{"formula": "Zr4AuGe", "sg": "P4/mcc", "case": "(101) surface, 8.4 Å film", "xc": "PET-OMat-S (machine-learned potential)", "surface energy [J m⁻²]": 1.48}
{"formula": "(010) ZnCdSeTe surface", "sg": "Cc", "case": "17.2 Å film", "xc": "MS-PBEl", "remark": "doubtful: it includes the strain energy of another functional's geometry", "surface energy [J m⁻²]": 0.22}
{"formula": "(100) Cu8P surface", "sg": "I4/mmm", "case": "15.1 Å film", "xc": "vdW-DF2", "remark": "doubtful: it includes the strain energy of another functional's geometry", "surface energy [J m⁻²]": 1.10}
{"formula": "(110) SnAuYCa surface", "sg": "F-43m", "case": "10.3 Å film", "xc": "optB88-vdW", "remark": "doubtful: it includes the strain energy of another functional's geometry", "surface energy [J m⁻²]": 0.81}